At the r²SCAN+U shifted to the HSE06 gap level, K2PaV2O7 (C2/m, no. 12) shows a direct-transition absorption coefficient α(589 nm) of 14 per μm.
At the GW (G0W0@HSE06) level, CuIn2AsTe2 (I-4m2, no. 119) shows a computed band gap Eg of 0.78 eV.
At the r2SCAN meta-GGA level, pyrochlore Ca2Ir2O7 shows a lightness (L*) of 36, a CIE 1976 a* coordinate of 29, a CIELAB b* of 2 and a C*ab of 29.
At the r²SCAN with HSE06 band edges level, Ta on Ti's site in BaTiF6 (R-3m) (in the growth that favours it most) (remark: further charges may be stable; Its formation energy is below zero at every Fermi level, so either the crystal takes up this defect in bulk, or a competing phase that would limit it isn't listed) shows a defect formation energy of the 0 charge state for EF at the valence band edge of -0.19 eV.